Computed values

HSE06 run on CoNiSn₄ [P4/mmm] finished: lowest optical phonon at the zone centre (negative if imaginary) = 79.73 cm⁻¹
PBEsol run on CdHgS₂ [R3m], external pressure of 4.5 GPa finished: lowest optical phonon at the zone centre (negative if imaginary) = 15.30 cm⁻¹
r2SCAN run on Ti₃Mo₃Ge₂Si [P6̄2m], uniaxially strained by +2% along [0001], zero transverse strain finished: lowest optical phonon at the zone centre (negative if imaginary) = 117.9 cm⁻¹
PBEsol run on CaLaRhPt [Amm2] finished: lowest optical phonon at the zone centre (negative if imaginary) = 72.21 cm⁻¹
r2SCAN run on Ba₂HgIn [Fm3̄m] finished: lowest optical phonon at the zone centre (negative if imaginary) = 41.27 cm⁻¹
r2SCAN run on NaTbO₂ [I4₁/amd], -0.5% equibiaxial strain in (001) finished: lowest optical phonon at the zone centre (negative if imaginary) = 73.22 cm⁻¹
rVV10 run on W4S5Se3 [P3m1] finished: lowest optical phonon at the zone centre (negative if imaginary) = 15.58 cm⁻¹
PBEsol run on SrCaRu2Ge2 [P4mm] finished: lowest optical phonon at the zone centre (negative if imaginary) = 107.0 cm⁻¹
PET-OMAD-S (machine-learned potential) run on wurtzite boron phosphide, ε_biax = +2.25% in the (112̄0) plane, all other strains zero finished: lowest optical phonon at the zone centre (negative if imaginary) = 196.6 cm⁻¹
SevenNet-l3i5 (machine-learned potential) run on TiCuGe [P4/nmm] finished: lowest optical phonon at the zone centre (negative if imaginary) = 96.75 cm⁻¹
PET-OMAD-S+D3(BJ) (machine-learned potential) run on Al₂InGa₂As₅ [Cm], +1.2% equibiaxial strain in (010) finished: lowest optical phonon at the zone centre (negative if imaginary) = 46.65 cm⁻¹
rVV10 run on ZrSn₂SSe₅ [P3m1] finished: lowest optical phonon at the zone centre (negative if imaginary) = 19.88 cm⁻¹